According to r²SCAN, monoclinic VAu₈Al₂ [Cm, monoclinic] has a Bader partial charge averaged over V sites of 1.25 e, a Bader partial charge averaged over Au sites of -0.66 e and a Bader partial charge averaged over Al sites of 2.00 e.

At the r²SCAN level, tetragonal LiAg₂PSe₄ [I4̄, tetragonal] shows a Bader partial charge averaged over Li sites of 0.88 e, a Bader partial charge averaged over Ag sites of 0.35 e, a Bader partial charge averaged over P sites of 0.56 e and a Bader partial charge averaged over Se sites of -0.54 e.